Simulation summary

DFT (r2SCAN) predicts that the (010) surface of PdNiGeSi (Pmc21) (11.9 Å film) has a WF of 4.25 eV.

DFT (r2SCAN) gives Al$_{2}$GaSb$_{3}$ (P3m1) an atomic volume of 29.3 Å³ per atom.

DFT-PBE gives the (010) surface of WMoGe2Si2 (Cmmm) (16.2 Å film) a WF of 4.32 eV.

hybrid DFT (HSE06) predicts that a (10$\bar{1}$0) slab of hexagonal-diamond Ge (H-passivated thin film, t = 17.3 Å) (remark: doubtful: the step to a band edge, which was taken from another method's bands, may not hold here) has a computed minimum vertical band gap of 1.092 eV.

DFT (LDA) gives a (001) slab of B27 FeB (4.0 Å thick film) an electronic density of states near the Fermi level (within about 0.2 eV) of 0.378 states/eV per atom, a spin polarization near the Fermi level of -48.55 % and a largest atomic spin magnetic moment of 2.514 μB.

DFT-PBEsol predicts that the (10-10) surface of EuIn2Bi2 (P-3m1) (9.2 Å film) has a WF of 4.07 eV.

PBE+D3(BJ) predicts that Mo$_{4}$S$_{3}$Te$_{5}$ (Pm) has a cell length a of 6.036 angstrom, a b of 3.319 angstrom, a unit-cell edge length c of 13.39 angstrom, a crystallographic density D$_{x}$ of 6.954 g/cm3, an average nearest-neighbor distance ⟨d$_{NN}$⟩ of 2.559 angstrom and a lattice angle β of the conventional cell of 95.76 deg.

DFT (r2SCAN) predicts that YLa (P3m1) has a formation energy from the elements of 0.01 eV atom⁻¹.